When layered LiCoO2 (R-3m) (under uniaxial strain of +1.5% in the [0001] direction, other dimensions fixed) is calculated with GGA-PBE, the E_strain is 0.991 meV/atom and the uniaxial stress (tension positive) is 3.155 GPa.
When TiPtSi (F-43m) (biaxially strained by -1.6% in the (001) plane) is calculated with GGA-PBE, the density ρ is 8.880 g/cc, the average nearest-neighbor distance is 2.544 Å, the shortest Pt–neighbor distance in the first coordination shell is 2.544 Å, the longest center-to-vertex distance in the Pt coordination polyhedron is 2.544 Å and the strain component in the direction normal to (001) is 1.976 %.